First-principles data

NbTa3N4 (space group Cmm2) by DFT (PBE) -> lattice parameter a 5.789 Å, lattice parameter b 5.901 Å, c 5.118 Å
LiNbO3-type TiZnO3 by DFT (PBEsol) -> lattice parameter a 5.078 Å, c 13.73 Å, ρ 5.239 g/cm3, average nearest-neighbor distance 1.892 Å, average distance between Ti and its 3 nearest neighbours 1.862 Å [expt.: a = 5.095, c = 13.718 Å (LiNbO3 type); TiZnO3 (R-3): density = 5.16 g/cm³]